Calculated properties

compound  system  theory  remark  ¹⁷O quadrupole coupling constant (C_Q) [MHz]
InGaZnO4 (amorphous, low density, 4.75 g/cm³)  O atom (bonded to 1 In, 1 Ga and 1 Zn at 1.82 to 2.13 Å) (the lower in coupling of 2 such), defect-free, quenched sample 2  r2SCAN with semicore states  such values missed their lab check; a learned potential made the glass  5.26